compound, system, method, remark, "n_bb,broken per simulation cell"
"HF adsorbed on clean Ge(100)-p(2×2) with tilted dimers, 3.1 molecules nm⁻²", surface area of 1.28 nm² per cell, r2SCAN+rVV10, -, 0.0
"H-covered Ni(111) at a coverage of 1.6 H atoms/nm², starting from the clean surface", surface area of 0.62 nm² per cell, r2SCAN+rVV10, -, 0.0
"F-covered Mo(100) at a coverage of 7.6 F atoms/nm², starting from the clean surface", surface area of 0.79 nm² per cell, r2SCAN+rVV10, r2SCAN+rVV10's magnetism here may be an artefact, 0.0
"N-covered Cu(110) at a coverage of 2.8 N atoms/nm², starting from the clean surface", surface area of 0.72 nm² per cell, r2SCAN+rVV10, -, 0.0
"initially bare AlN(101̄0), after replacing 2.2 N per nm² by 3 Br each", surface area of 0.93 nm² per cell, r2SCAN+rVV10, -, 0.0
"hydroxylated wurtzite ZnO(0001), with 5.6 bridging OH per nm², after adsorbing 5.5 HCl per nm²", 1.08 nm² cell, r2SCAN+rVV10, "a rebuilt layer, which a real surface needn't reach; the polar slab has an unscreened field", 12
"initially bare cubic TaN(100), after replacing 7.8 N per nm² by O", surface area of 0.77 nm² per cell, r2SCAN+rVV10, "a rebuilt layer, which a real surface needn't reach; the starting surface has a lower form", 16
"a rearranged form of amorphous SiO2 with OH, after adsorbing 2.8 HF per nm²", 1.45 nm² cell, r2SCAN+rVV10, "a rebuilt layer, which a real surface needn't reach; one patch of a glass that a learned potential made", 4
"Cl-covered Pt(111) at a coverage of 11.2 Cl atoms/nm², starting from the clean surface", surface area of 0.80 nm² per cell, r2SCAN+rVV10, "a rebuilt layer, which a real surface needn't reach; r2SCAN+rVV10's magnetism here may be an artefact", 9
F/ML-MoS₂ at 1.4 F per nm², surface area of 1.40 nm² per cell, r2SCAN+rVV10, -, 0.0
"initially bare MgO(100), after replacing 8.5 O per nm² by 2 F each", surface area of 1.41 nm² per cell, r2SCAN+rVV10, "a rebuilt layer, which a real surface needn't reach", 4
"initially bare Ru(0001), after adsorbing 4.0 O per nm²", 0.76 nm² cell, r2SCAN+rVV10, -, 0.0